First-principles data

* amorphous InGaZnO_x (In/Ga/Zn molar ratio 2/3/1), Ga atom (neighbours O at 1.84, 1.87, 1.88 and 1.88 Å; nearest metal Ga at 3.23 Å; 4.31 Å from the defect) at an O vacancy with one H 4.0 Å away (charge 0; as H on metal; the missing O was bonded to 2 In and 2 Ga; the metals nearest to the vacant site are In at 1.7 Å, Zn at 1.8 Å, Ga at 2.2 Å, Ga at 3.2 Å and Ga at 3.6 Å): LAK on r2SCAN geometries (remark: not checked against measurements; a learned potential made the glass; it may ionize in a larger cell; the isotropic part lacks core polarization; this form is never the stable one in HSE06) isotropic hyperfine parameter for ⁶⁹Ga 102 MHz, principal value of A(⁶⁹Ga) with the smallest magnitude 99.0 MHz, ⁶⁹Ga hyperfine principal value (intermediate in magnitude) 99.0 MHz, largest-magnitude principal component of the gallium-69 hyperfine interaction 109 MHz
* amorphous InGaZnO_x (In/Ga/Zn molar ratio 3/1/2), Ga atom (neighbours O at 1.85, 1.94, 1.97, 1.99 and 2.04 Å; nearest metal Ga at 2.84 Å; 4.25 Å from the defect) at an O vacancy with one H 3.6 Å away (charge 0; as H on metal; the missing O was bonded to 3 In and 1 Ga; the metals nearest to the vacant site are Zn at 1.7 Å, Ga at 1.8 Å, In at 2.5 Å, Zn at 2.9 Å and Zn at 3.5 Å): LAK on r2SCAN geometries (remark: not checked against measurements; a learned potential made the glass; the isotropic part lacks core polarization; this form is never the stable one in HSE06) isotropic hyperfine parameter for ⁶⁹Ga 46.8 MHz, principal value of A(⁶⁹Ga) with the smallest magnitude 44.9 MHz, ⁶⁹Ga hyperfine principal value (intermediate in magnitude) 45.2 MHz, largest-magnitude principal component of the gallium-69 hyperfine interaction 50.5 MHz